Simulation summary

crystal; space group; functional; E_form [eV/atom]
C4NbTa3; Pm-3m, #221; PET-MAD-S 1.6 (machine-learned potential); -0.72
Li2AgPd; Fm-3m; PET-OMat-S (machine-learned potential); -0.35